Simulation summary

We ran PBEsol on a hydrogen substitutional on nitrogen (H(N)) (site 4 of 4) in rhombohedral Hf3Ti4N7 (R-3m) (14.3% H-doped) and found that its mean density of states in a window of roughly ±0.4 eV centred on E_F is 0.391 states/eV per atom.

We ran r2SCAN on rhombohedral Mn2Se3 (R-3) (remark: doubtful: it includes the strain energy of another functional's geometry) and found that its formation energy is -0.63 eV per atom.

We ran vdW-DF3-opt2 on a gold substitutional on copper (Au(Cu)) (site 3 of 3) in tetragonal AgCu3Zn4 (P4/mmm) (1 in every 12 substituted) (remark: doubtful: it includes the strain energy of another functional's geometry) and found that its ΔE_sub is -0.14 eV.

We ran PBEsol on Zr substituting for Hf in HfTaC2 (R-3m) (1 in 7) and found that its mean density of states in a window of roughly ±0.4 eV centred on E_F is 0.268 states/eV per atom.